DFT results

Formula, Theory, Remark, Result
Fm3̄m Ir(111) on P4/mmm FePd(101), r2SCAN+rVV10, -, W_sep 4.81 J m⁻²; minimum atom–atom distance between film and substrate 2.63 Å; Φ(film) − Φ(substrate) 0.929 eV
Fm3̄m MgS(100) on R3̄c NaNO₃(101̄4), r2SCAN+rVV10, -, W_sep 0.331 J m⁻²; minimum atom–atom distance between film and substrate 2.22 Å; interface dipole barrier 0.687 eV
"Fm3̄m CaF₂(110) on Pbam Ca₂SnO₄(101), lattice match 2", r2SCAN+rVV10, -, W_sep 1.18 J m⁻²; minimum atom–atom distance between film and substrate 2.18 Å; interface dipole barrier -0.0559 eV
Fm-3m BaO(100) on R-3m Ba3Nb2O8(01-12), r2SCAN+rVV10, -, W_sep 0.608 J m⁻²; minimum atom–atom distance between film and substrate 2.48 Å; interface dipole barrier -0.190 eV
"P6₃/mmc Li₃P(0001) on P2₁/c Ba₂TiO₄(001), lattice match 2", r2SCAN+rVV10, -, W_sep 1.09 J m⁻²; minimum atom–atom distance between film and substrate 1.89 Å; interface dipole barrier 1.38 eV
Fm3̄m NbN(100) on Cmcm TaB(001), r2SCAN+rVV10, -, W_sep 3.38 J m⁻²; minimum atom–atom distance between film and substrate 2.15 Å; Φ(film) − Φ(substrate) -0.576 eV
I4/mmm In(001) on P2₁2₁2₁ KAs(001), r2SCAN+rVV10, this method failed a lab check: work of separation, W_sep 0.447 J m⁻²
Pm3̄m TbZn(100) on Fm3̄m CaS(100), r2SCAN+rVV10, this method failed a lab check: work of separation, W_sep 0.940 J m⁻²
Cmcm BaPd(010) on Fd3̄m HfW₂(110), r2SCAN+rVV10, -, W_sep 2.10 J m⁻²; minimum atom–atom distance between film and substrate 2.67 Å; Φ(film) − Φ(substrate) -2.10 eV
"Cmcm YGe(010) on P3̄m1 MgCl₂(0001), lattice match 2", r2SCAN+rVV10, this method failed a lab check: work of separation, W_sep 0.247 J m⁻²
R3̄ MgTiO₃(011̄2) on F4̄3m GaP(110), r2SCAN+rVV10, -, W_sep 0.577 J m⁻²; minimum atom–atom distance between film and substrate 1.95 Å; interface dipole barrier -1.00 eV
"Fm3̄m MgO(100) on R3̄m KErS₂(0001), lattice match 2", r2SCAN+rVV10, -, W_sep 0.159 J m⁻²; minimum atom–atom distance between film and substrate 3.60 Å; interface dipole barrier 0.107 eV
Fm-3m CaS(100) on F-43m AlSb(100), r2SCAN+rVV10, -, W_sep 0.559 J m⁻²; minimum atom–atom distance between film and substrate 2.37 Å; interface dipole barrier -1.73 eV
Fm3̄m KCl(100) on Ia3̄d Y₃Al₅O₁₂(100), r2SCAN+rVV10, -, W_sep 0.672 J m⁻²; minimum atom–atom distance between film and substrate 2.25 Å; interface dipole barrier -0.971 eV
Pm-3m NdZn(111) on R-3c InF3(0001), r2SCAN+rVV10, this method failed a lab check: work of separation, W_sep 2.87 J m⁻²
bilayer LaOI, r2SCAN+rVV10, -, work of separation W_sep 0.255 J m⁻²; interlayer shear stiffness 18.4 GPa/nm; vdW gap between facing atomic planes 3.05 Å
Pm3̄m RbAu(110) on P6₃mc CdS(112̄0), r2SCAN+rVV10, -, W_sep 0.609 J m⁻²; minimum atom–atom distance between film and substrate 2.70 Å; interface dipole barrier -2.28 eV
R3̄ MnTiO₃(011̄2) on P6₃mc GaN(112̄0), r2SCAN+rVV10, -, W_sep 2.55 J m⁻²; minimum atom–atom distance between film and substrate 1.89 Å; interface dipole barrier -0.481 eV
"Pnma Ni₂Si(001) on F4̄3m CuI(100), lattice match 2", r2SCAN+rVV10, this method failed a lab check: work of separation, W_sep 1.19 J m⁻²
P-3m1 SnS2(0001) on P63/mmc BN(0001), r2SCAN+rVV10, -, W_sep 0.292 J m⁻²; minimum atom–atom distance between film and substrate 3.39 Å; interface dipole barrier 0.190 eV
Fm-3m Au(111) on P2/c ZnWO4(010), r2SCAN+rVV10, this method failed a lab check: work of separation, W_sep 0.594 J m⁻²
P6₃/mmc Ti(0001) on P6₃/mmc GaS(0001), r2SCAN+rVV10, this method failed a lab check: work of separation, W_sep 2.43 J m⁻²
P6̄m2 WC(112̄0) on Fm3̄m DyH₂(111), r2SCAN+rVV10, -, W_sep 2.52 J m⁻²; minimum atom–atom distance between film and substrate 1.89 Å; Φ(film) − Φ(substrate) 1.75 eV
Fm3̄m Cu(100) on Fm3̄m CdO(100), r2SCAN+rVV10, this method failed a lab check: work of separation, W_sep 1.51 J m⁻²
P4/mmm MnGa(001) on I4₁/amd TiO₂(112), r2SCAN+rVV10, this method failed a lab check: work of separation, W_sep 1.87 J m⁻²
"I4̄ Ni₃P(100) on Fm3̄m MgO(100), lattice match 2", r2SCAN+rVV10, this method failed a lab check: work of separation, W_sep 1.02 J m⁻²
Fm3̄m CaF₂(111) on R3̄m KLuS₂(0001), r2SCAN+rVV10, -, W_sep 0.265 J m⁻²; minimum atom–atom distance between film and substrate 2.84 Å; interface dipole barrier 0.627 eV
P6₃/mmc Ti(0001) on P3̄1m PbSb₂O₆(101̄1), r2SCAN+rVV10, this method failed a lab check: work of separation, W_sep 6.00 J m⁻²
Fm3̄m NaCl(100) on R3̄m RbTmS₂(101̄1), r2SCAN+rVV10, -, W_sep 0.234 J m⁻²; minimum atom–atom distance between film and substrate 2.75 Å; interface dipole barrier 0.703 eV
I4̄2d ZnGeAs₂(110) on P4̄m2 Si₃Ge(112) [diamond structure (110)], r2SCAN+rVV10, -, W_sep 2.43 J m⁻²; minimum atom–atom distance between film and substrate 2.34 Å; interface dipole barrier -0.158 eV
Cmcm ScSi(111) on I4/mmm NbGa3(112), r2SCAN+rVV10, -, W_sep 2.36 J m⁻²; minimum atom–atom distance between film and substrate 2.51 Å; Φ(film) − Φ(substrate) -0.213 eV
"Fm3̄m Li₂Te(111) on P3̄m1 Sm₂O₂Se(011̄1), lattice match 2", r2SCAN+rVV10, -, W_sep 0.675 J m⁻²; minimum atom–atom distance between film and substrate 1.87 Å; interface dipole barrier -0.109 eV